{"formula": "cubic Rb3Bi", "sg": "Fm-3m", "case": "(110) surface, 15.8 Å film", "xc": "HSE06", "electron affinity χ [eV]": 2.40}
{"formula": "K2CaBr4", "case": "(100) film, about 12 Å thick (on the ordered crystal's own axes), with I for the outermost Br", "xc": "rev-vdW-DF2", "electron affinity χ [eV]": 2.22}
{"formula": "CdBr2", "sg": "R-3m", "case": "sheet, 1 layer", "xc": "rVV10", "electron affinity χ [eV]": 4.31}
{"formula": "Ga6PAs5", "sg": "C2", "case": "(100) surface, 6.0 Å film", "xc": "r²SCAN+SOC", "electron affinity χ [eV]": 4.76}
{"formula": "ordered ReS₀.₅Se₀.₅Te", "sg": "P1̄", "case": "atomically thin sheet, 1 layer", "xc": "HISS", "electron affinity χ [eV]": 3.88}
{"formula": "CaSnO3", "sg": "R-3", "case": "(11-20) surface, 5.5 Å film", "xc": "r2SCAN", "electron affinity χ [eV]": 3.44}
{"formula": "Sn3S4Se2", "case": "sheet", "xc": "MS-PBEl", "remark": "doubtful", "electron affinity χ [eV]": 4.86}
{"formula": "CsSnFBr₂(0 1 0)", "sg": "P2₁/m", "case": "10.9 Å film", "xc": "optB88-vdW", "electron affinity χ [eV]": 2.61}
{"formula": "SrGeV₂O₈(1 1 0)", "sg": "C2/m", "case": "9.2 Å film", "xc": "BLYP", "electron affinity χ [eV]": 5.42}
{"formula": "Ca3W2N6", "case": "(101) film, about 8 Å thick (on the ordered crystal's own axes), with P for the outermost N", "xc": "HISS", "electron affinity χ [eV]": 4.18}
{"formula": "ordered Rb₀.₅Li₀.₅Cl(1 0 0)", "sg": "Cmcm", "case": "4.1 Å film", "xc": "r2SCAN", "electron affinity χ [eV]": 1.39}
{"formula": "KIrS₂", "case": "(112̄0) slab, about 11 Å thick (on the ordered crystal's own axes), with Cs for the outermost K", "xc": "LDA", "electron affinity χ [eV]": 2.59}
{"formula": "MgZn₂P₂(112̄0)", "sg": "P3̄m1", "case": "7.8 Å film", "xc": "r2SCAN", "electron affinity χ [eV]": 3.43}
{"formula": "Y₂V₂O₇(1 1 0)", "sg": "C2/m", "case": "10.7 Å film", "xc": "r²SCAN+D3(BJ)", "electron affinity χ [eV]": 2.75}
{"formula": "Sr₃Al₂Ge₄(1 1 0)", "sg": "C2/m", "case": "3.9 Å film", "xc": "HSE06", "electron affinity χ [eV]": 2.46}
{"formula": "LaBS₃(1 0 0)", "sg": "P2₁/m", "case": "20.1 Å film", "xc": "HISS", "electron affinity χ [eV]": 3.59}
{"formula": "Rb₂CaCl₂I₂(1 0 0)", "sg": "I4/mmm", "case": "5.3 Å film", "xc": "HSEsol", "electron affinity χ [eV]": 1.53}
{"formula": "AcLaS₄", "case": "(010) slab, about 8 Å thick (on the ordered crystal's own axes), with Lu for the outermost Ac", "xc": "SOGGA", "electron affinity χ [eV]": 3.47}
{"formula": "HgZn4S3Te2", "sg": "R3m", "case": "(11-20) surface, 4.1 Å film", "xc": "HSE12", "electron affinity χ [eV]": 3.04}
{"formula": "Pb₄CdS₅(1 0 0)", "sg": "I4/m", "case": "9.2 Å film", "xc": "MS-PBEl", "electron affinity χ [eV]": 3.15}
{"formula": "YBiO₂I₂", "sg": "P4mm", "case": "atomically thin sheet, 1 layer", "xc": "HSE06+D3", "remark": "doubtful", "electron affinity χ [eV]": 4.07}
{"formula": "delafossite ScAgO₂(112̄0)", "sg": "R3̄m", "case": "6.4 Å film", "xc": "r2SCAN", "electron affinity χ [eV]": 2.46}
{"formula": "germanium ditelluride (GeTe₂)", "sg": "I4̄2d", "case": "(1 1 0) surface plane, 20.5 Å film", "xc": "PBEsol", "electron affinity χ [eV]": 4.70}
{"formula": "Ga4TeSeS2", "case": "neutral S-on-Se antisite in a sheet, 32-atom cell", "xc": "r2SCAN", "remark": "doubtful", "electron affinity χ [eV]": 3.89}
{"formula": "ordered Cd₀.₈Zn₀.₂S₀.₈Se₀.₂(0 1 0)", "sg": "Imm2", "case": "8.1 Å film", "xc": "r2SCAN", "electron affinity χ [eV]": 4.10}
{"formula": "LiAuS2", "sg": "C2/m", "case": "(100) surface, 16.8 Å film", "xc": "SCAN", "electron affinity χ [eV]": 5.46}
{"formula": "VPtSSe₃", "sg": "Cm", "case": "atomically thin sheet, 1 layer", "xc": "rVV10", "remark": "doubtful", "electron affinity χ [eV]": 5.20}
{"formula": "LiCaGaF₆(112̄0)", "sg": "P312", "case": "5.1 Å film", "xc": "PBEsol", "electron affinity χ [eV]": 3.06}
{"formula": "ordered K₀.₅Li₀.₅Br(0 1 0)", "sg": "Cmcm", "case": "21.7 Å film", "xc": "PBEsol", "electron affinity χ [eV]": 2.56}
{"formula": "Pb₃SnS₃Se(112̄0)", "sg": "R3m", "case": "4.2 Å film", "xc": "LDA", "electron affinity χ [eV]": 3.58}
{"formula": "Ba₂CaFeO₆(1 1 0)", "sg": "Fm3̄m", "case": "5.8 Å film", "xc": "LDA", "electron affinity χ [eV]": 4.40}
{"formula": "InGeS₃", "case": "neutral Ge_S (site 3 of 3) in a sheet, 30-atom cell", "xc": "HSE06", "remark": "doubtful", "electron affinity χ [eV]": 4.45}